Calculated properties

GaBiTe in Pm was studied in r²SCAN+rVV10 and r²SCAN (remark: signs depend on the cell's orientation), where its piezoelectric tensor component e11 equals -0.06 C m⁻², its piezoelectric tensor component e12 equals 0.10 C m⁻², its piezoelectric tensor component e13 equals 0.01 C m⁻², its piezoelectric tensor component e15 equals 0.07 C m⁻², its piezoelectric tensor component e24 equals 0.13 C m⁻² and its piezoelectric tensor component e26 equals 0.06 C m⁻².

AlAgGeS4 in I-4 was studied in DFT (r2SCAN) (remark: signs depend on the cell's orientation), where its piezoelectric tensor component e14 equals -0.16 C m⁻², its piezoelectric tensor component e15 equals -0.11 C m⁻², its piezoelectric tensor component e31 equals 0.02 C m⁻² and its piezoelectric tensor component e36 equals -0.20 C m⁻².

Within DFT (r2SCAN), AlAgGeO4 in I-4 (remark: signs depend on the cell's orientation) is found to have a piezoelectric tensor component e14 of -0.21 C m⁻², a piezoelectric tensor component e15 of -0.14 C m⁻², a piezoelectric tensor component e31 of -0.35 C m⁻² and a piezoelectric tensor component e36 of -0.24 C m⁻².

Within DFT (r2SCAN), GaCuSeS in Cc (remark: signs depend on the cell's orientation) is found to have a piezoelectric tensor component e11 of -0.12 C m⁻², a piezoelectric tensor component e12 of -0.04 C m⁻², a piezoelectric tensor component e13 of -0.05 C m⁻², a piezoelectric tensor component e15 of -0.03 C m⁻², a piezoelectric tensor component e24 of 0.03 C m⁻² and a piezoelectric tensor component e26 of 0.02 C m⁻².

Sn3SrSe4 in Pm was studied in r²SCAN+rVV10 and r²SCAN (remark: signs depend on the cell's orientation), where its piezoelectric tensor component e11 equals -0.29 C m⁻², its piezoelectric tensor component e12 equals 0.12 C m⁻², its piezoelectric tensor component e13 equals 0.17 C m⁻², its piezoelectric tensor component e15 equals -0.36 C m⁻², its piezoelectric tensor component e24 equals -0.49 C m⁻² and its piezoelectric tensor component e26 equals -0.13 C m⁻².

Within DFT (r2SCAN), SnZrCa2O6 in R3 (remark: signs depend on the cell's orientation) is found to have a piezoelectric tensor component e11 of 0.02 C m⁻², a piezoelectric tensor component e14 of 0.07 C m⁻², a piezoelectric tensor component e15 of 0.59 C m⁻², a piezoelectric tensor component e22 of 0.10 C m⁻², a piezoelectric tensor component e31 of -0.11 C m⁻² and a piezoelectric tensor component e33 of 2.00 C m⁻².

Within DFT (r2SCAN), InB5O8(OH)2 in C2 (remark: signs depend on the cell's orientation) is found to have a piezoelectric tensor component e14 of -0.02 C m⁻², a piezoelectric tensor component e16 of -0.15 C m⁻², a piezoelectric tensor component e21 of -0.56 C m⁻², a piezoelectric tensor component e22 of -1.19 C m⁻², a piezoelectric tensor component e23 of -0.27 C m⁻² and a piezoelectric tensor component e25 of -0.16 C m⁻².

CdAg4Si2S7 in Cc was studied in DFT (r2SCAN) (remark: signs depend on the cell's orientation), where its piezoelectric tensor component e11 equals -0.02 C m⁻², its piezoelectric tensor component e12 equals -0.19 C m⁻², its piezoelectric tensor component e13 equals 0.24 C m⁻², its piezoelectric tensor component e15 equals 0.16 C m⁻², its piezoelectric tensor component e24 equals -0.16 C m⁻² and its piezoelectric tensor component e26 equals -0.16 C m⁻².

Within DFT (r2SCAN), Zr2ON2 in P1 (remark: signs depend on the cell's orientation) is found to have a piezoelectric tensor component e11 of -0.08 C m⁻², a piezoelectric tensor component e12 of 0.04 C m⁻², a piezoelectric tensor component e13 of 0.03 C m⁻², a piezoelectric tensor component e14 of -0.02 C m⁻², a piezoelectric tensor component e15 of -0.03 C m⁻² and a piezoelectric tensor component e16 of 0.07 C m⁻².

Within r²SCAN+rVV10 and r²SCAN, ZrHfS6 in Pm (remark: signs depend on the cell's orientation) is found to have a piezoelectric tensor component e31 of 0.00 C m⁻², a piezoelectric tensor component e32 of -0.01 C m⁻², a piezoelectric tensor component e33 of 0.02 C m⁻² and a piezoelectric tensor component e35 of 0.00 C m⁻².

Within r²SCAN+rVV10 and r²SCAN, TeS in P212121 (remark: signs depend on the cell's orientation) is found to have a piezoelectric tensor component e14 of 0.12 C m⁻², a piezoelectric tensor component e25 of -0.07 C m⁻² and a piezoelectric tensor component e36 of -0.09 C m⁻².

Within r²SCAN+rVV10 and r²SCAN, Ge2TeSe in R3m (remark: signs depend on the cell's orientation) is found to have a piezoelectric tensor component e15 of 0.31 C m⁻², a piezoelectric tensor component e22 of -0.95 C m⁻², a piezoelectric tensor component e31 of -0.23 C m⁻² and a piezoelectric tensor component e33 of 0.95 C m⁻².

Zn4CdS5 in P3m1 was studied in DFT (r2SCAN) (remark: signs depend on the cell's orientation), where its piezoelectric tensor component e15 equals -0.15 C m⁻², its piezoelectric tensor component e22 equals 0.08 C m⁻², its piezoelectric tensor component e31 equals -0.15 C m⁻² and its piezoelectric tensor component e33 equals 0.20 C m⁻².

Within DFT (r2SCAN), SnIn2ZnP4 in I-42m (remark: signs depend on the cell's orientation) is found to have a piezoelectric tensor component e14 of -0.01 C m⁻² and a piezoelectric tensor component e36 of -0.01 C m⁻².

Within DFT (r2SCAN), chalcopyrite-type LiPN2 (remark: signs depend on the cell's orientation) is found to have a piezoelectric tensor component e14 of 0.19 C m⁻² and a piezoelectric tensor component e36 of 0.97 C m⁻².

SnMn2NiO6 in P1 was studied in r²SCAN+U and HSE06 (remark: signs depend on the cell's orientation), where its piezoelectric tensor component e31 equals -0.43 C m⁻², its piezoelectric tensor component e32 equals 0.01 C m⁻², its piezoelectric tensor component e33 equals 0.14 C m⁻², its piezoelectric tensor component e34 equals 0.14 C m⁻², its piezoelectric tensor component e35 equals 0.00 C m⁻² and its piezoelectric tensor component e36 equals -0.05 C m⁻².